DFT results

r2SCAN+rVV10 gives ferroelectric t-KNbO3(001) (P4mm) between (001)-oriented palladium plates with no voltage across them (16 cation planes thick, ending in NbO2 below and KO above, fcc Pd strained to fit the film, abrupt single-domain model, polarized toward the top interface, reached by spontaneous reversal from the opposite polarity, at the interface that the polarization points toward) (remark: not checked against measurements) an interlayer spacing between the last cation layer of the film and the first electrode layer of 2.57 Å, an out-of-plane buckling of the electrode's atomic layer adjacent to the film of 0.38 Å, a Bader charge summed over the near half of the electrode, per interface area of 0.28 e/nm², a mean QTAIM charge of the outermost O atoms in the film of -1.12 e and a z(outermost O) − z(outermost cations) in the film (z pointing outward) of 0.08 Å.
B3LYP-D4/C-PCM gives the second intermediate in the aqueous cleavage of the Si-O bond of Si(OH)3-OSiH3 (a cluster model of SiO2) by HF with HCl (3 further explicit waters, etchant at 1 mol/L, its parts already together, associative path; at this point: adduct) a Si(central)–O(leaving) bond length of 1.972 Å, a Si–F bond distance (new bond) of 1.676 Å and a bond angle between the newly attached and departing groups of 179 °.
rev-vdW-DF2 gives *CH3C → *CH2C + *H on t-MoSi2(112) (tetragonal phase, Si-terminated) (remark: not checked against measurements; the surface itself rearranges) a ΔE of reaction with adsorbates at infinite separation of 0.13 eV.
DFT (PBEsol) predicts that the band of the C-H stretch of CH2 bonded to C and N (the lower in wavenumber of 2 such; one mode per cell) at the reacting site after the step O-H* + Hf(NEtMe)4 → O-Hf(NEtMe)3* + HNEtMe on OH/H-terminated Si(100)-(2×1) (one of each per dimer, all OH on the same side of the dimer row) (supercell cross-section 1.2 nm²) (remark: the product may have lower forms) has an average length of the stretching bonds of 1.114 Å.